Simulation summary

formula  case  functional  remark  result
chlorine substituting for oxygen in amorphous indium zinc oxide with In:Zn = 1:1  -  HSE06  a learned potential made the glass; not checked against measurements; some sites trap no further electrons; some of its traps are shallow in r2SCAN, and may ionise in a larger cell  standard deviation over sites of the Fermi level at which charge states +1 and -1 have equal formation energy 0.26 eV
gas-phase reaction Ru(dmbd)(CO)2 + SiH3NHSiH3 → RuH(N(SiH3)2)(dmbd)(CO)2  second reactant: a molecular model of an imide bridge; surface modeled: silicon nitride; dmbd: 2,3-dimethylbutadiene  PBE0-D3(BJ)//ωB97X-D3(BJ)  not checked against measurements; the new group bends back onto the metal, which a surface may not allow; an atom bridges the metal and another atom in the product  ΔH_rxn at 298 K -13.1 kJ mol⁻¹
reaction AlH3(N(CH3)3)* → AlH2(N(CH3)3)* + H* on Al-terminated RuAl(100) precovered with 2.5 (EtCp) per nm²  in-plane cell area 1.61 nm²  optB88-vdW//rev-vdW-DF2  the same calculation in rev-vdW-DF2 missed its lab check on clean surfaces' barriers; the layer rearranges into a higher form than its reference, and a lower one may exist; the search may have missed a lower arrangement of the layer; any barrier to entering the layer is left out  apparent activation barrier, referenced to the gas-phase reactant -0.15 eV
Si dangling bond (backed by three O) with added O near the interface of SiO2 on Si0.75Ge0.25(001) strained to Si  3.6 Å into the a-SiO2 from interface 2  r²SCAN  one site in one model; shallow levels aren't counted; a lower structure may be missing; the passivant also bonds to other atoms  charge state with the lowest formation energy at every Fermi level in the Si0.75Ge0.25 gap -1 e
LaCl3(10-10)  reaction La(CF3COO)2* + Cl* + CF3COOH(g) → La(CF3COO)3* + HCl(g) at a top La atom (originally bonded to 8 Cl), 1.96 nm² cell  HSE06-D3(BJ)//r²SCAN+rVV10  not checked against measurements  energy of reaction for ligand uptake 0.03 eV
the reaction Sc(Me-amd)Cp2(g) + 3/2 SiH3N(CH3)2(g) → ScSi(s) + 27/4 C2H4(g) + 7/2 HCN(g) + 1/2 SiH4(g)  Me-amd: N,N'-dimethylacetamidinate  ωB97M-V with measured sublimation enthalpies and rev-vdW-DF2's formation energy of the solid  this method missed its lab check  change in enthalpy on reaction, ΔH, at 298 K 9.12 eV
HCl-modified H:Si0.5Ge0.5(100)-(2×1) (3.3 added HCl/nm², originally one H per dimer atom)  recoil ejection of Cl from the surface, T = 0 K, cell area A = 1.22 nm², outward recoil ⊥ surface, outermost Cl bound to 1 surface Si  r²SCAN  Bader's method divides the host's own bonds unreliably  pre-recoil average Bader net charge of the silicon atoms bonded to it 2.15 e
hydroxylated alpha-Al2O3 (0001) carrying 15.3 × 10¹⁴ bridging OH/cm²  band of the Hf-O stretch of O bonded to two Al and Hf (mixed with the Al-O stretch of O bonded to two Al and Hf; one mode per cell) at the reacting site after the step O-H* + HfI4 → O-HfI3* + HI, in-plane cell area of 1.4 nm²  GGA-PBEsol  such values missed their lab check in r2SCAN+rVV10; the product may have lower forms  harm. freq. 752 cm-1
one Ti adatom at the triangular-microfaceted B step of the Ir(111) surface  -  r²SCAN+rVV10  this method missed its lab check on barriers; the program warned about an electronic state  terrace hopping barrier, upper terrace 0.398 eV; step-descent barrier by hopping, from the upper step edge 0.687 eV; saddle-point energy for hopping down the step relative to the terrace-diffusion saddle point 0.438 eV; descent saddle-point energy for the exchange mechanism, relative to the upper-edge adsorption site 0.726 eV; EES (exchange), descent saddle relative to terrace saddle 0.477 eV
clean m-HfO2(-111)  surface Hf atom (bonded to 6 O, and to I of the adsorbate; 1.4 Å below the adsorbate-free surface's top heavy atom; one of 4 alike) beside reacted TiI4 (split into I3Ti (on Hf and O) and I (on Hf)), θ = 0.76 nm⁻²  r²SCAN ΔSCF on r²SCAN+rVV10 geometries  its lab check passed, but had no case like this; its calibration, in a metal, may not carry over; other products may be lower; less sure for a transition metal in a compound  Hf 4f7/2 BE (vs. E_vac of the adsorbate-free surface, one-point calibration to experiment) 21.72 eV
rearranged configuration of a-SiO2 with free surface OH after HCl adsorption at 1.4 molecules/nm²  surface area of 1.45 nm² per cell  r²SCAN+rVV10  a rebuilt layer, which a real surface needn't reach; one patch of a glass that a learned potential made  N_broken (back bonds, per cell) 6
Al diffusion along the coincidence-site-lattice interface between Cu(111) and Ta-terminated WC-structured TaN(0001)  4:3 coincidence cell, rotation angle 30°, TaN strained by -0.6% and -0.6%  RPBE  the same calculation in r2SCAN missed its lab check; an idealized interface  Q along [-101] (formation + migration) 1.01 eV; Q along [1-21] (formation + migration) 1.01 eV; change in diffusion activation energy from bulk to boundary (direction of lowest activation energy) -0.63 eV; segregation-corrected activation energy difference, Qgb + E_seg − Q_bulk (easiest direction) -0.82 eV
the aqueous cleavage of the Si-As bond of SiF3-AsH2 (a cluster model of arsenic-doped silicon) by water  3 further explicit waters, in pure water, associative path  ωB97M-V/SMD//B3LYP-D4  this method missed its lab check  product complex (PC) electronic energy relative to infinitely separated reactants -101.7 kJ mol⁻¹
Si(NH2)2(OH)-NHSiH3 + HF reaction in water (Si–N bond breaking, silicon nitride cluster model)  microsolvated by 2 extra waters, 1 mol/L etchant, associative route  LC-ωPBE-D3(BJ)/SMD//B3LYP-D4  this method missed its lab check  ΔG_IM4 relative to the sum of the isolated reactants (adduct, T = 25 °C) -63.1 kJ mol⁻¹; G_rel of the 5th intermediate (adduct, T = 25 °C, referenced to separated reactants) -17.6 kJ mol⁻¹; ΔG_rel(TS6) vs. separated reactants, H transfer, 25 °C -17.2 kJ mol⁻¹; ΔG(INT6) vs. separated reactants (adduct, 25 °C) -24.9 kJ mol⁻¹; G(TS7) − G(separated reactants), Si–N breaks, 25 °C -13.5 kJ mol⁻¹; ΔG of the product complex vs. separated reactants (25 °C) -71.2 kJ mol⁻¹
SiO2 on polar-face GaN  Ga atom (bonded to 1 O at 1.79 Å and 2 N at 1.84 to 1.85 Å; bonded to the added O; 0.9 Å into the GaN from the interface at the Ga face (0001) of GaN) at a Ga dangling bond (backed by three N) with added O (charge +1; 0.3 Å into the GaN from the interface at the Ga face (0001) of GaN) in a stack  PBEsol ΔSCF on HSE06 geometries  atoms' shifts narrowly missed their lab check; one small model of the interface  Ga 2p CLS vs. the mean BE in the defect-free GaN interior 1.15 eV; initial-state contribution to the Ga 2p core-level shift relative to the mean line position inside defect-free GaN 1.00 eV; screening contribution to the Ga 2p core-level shift, referenced to the average inside the GaN without the defect 0.15 eV
p(2×2)-O on Ru(0001) at a quarter monolayer in hcp hollows  band of the symmetric C-H stretch of CH3 bonded to C (one mode per cell) at the reacting site after the step Pt(MeCp)Me3 → Pt(MeCp)Me2* + Me*, in-plane cell area of 1.0 nm²  rev-vdW-DF2  such values missed their lab check in r2SCAN+rVV10; the product may have lower forms  harm. freq. 2938 cm-1